{"formula": "Ge", "sg": "Fd-3m, cubic", "case": "periodically ordered alloy containing 1 In_Ge per 16 Ge lattice sites, neutral Ge15In supercell, space group F-43m, (111)[11-2] shear, all other stress components relaxed", "xc": "DFT-r2SCAN", "remark": "not checked against measurements; earlier instabilities weren't tested", "ideal shear strength τ_max (first peak of true stress vs. strain) [GPa]": 5.42, "engineering shear strain at peak shear stress [%]": 25.9, "change in ideal shear strength relative to the pure host [%]": -12.4}